DFT results

| formula | space group | case | theory | remark | highest zone-center phonon [cm⁻¹] |
|---|---|---|---|---|---|
| InZn2Sn | Fm-3m | - | DFT-HSE06 | without LO-TO splitting | 95 |
| Zn2SnGeP4 | I-4, no. 82 | +2.4% [100]/[001] shear strain | DFT-r2SCAN | without LO-TO splitting | 375 |
| LuRu3B | Pm-3m, no. 221 | - | SevenNet-l3i5 (machine-learned potential) | without LO-TO splitting | 593 |
| Zn4SnSb | P4/mmm, no. 123 | - | MACE-MPA-0 (machine-learned potential) | without LO-TO splitting | 161 |